Q: What does HSE06, as a correction to r2SCAN+rVV10 give for a CsNaTe(001) slab [#129]?
A: The ionisation energy by HSE06 is 3.21 eV and the electron affinity by HSE06 at the most stable face is 0.11 eV.

Q: What does DFT (r2SCAN) give for an ε-TiO(11-22) slab?
A: The surface energy is 1.82 J/m².

Q: What does r2SCAN+U give for MgMo2O4 [#62]?
A: The net moment is 0.00 μB per atom.

Task: estimate the r2SCAN+rVV10 result for a ZrNbAl6(113) slab [#123].
Answer: work function 4.01 eV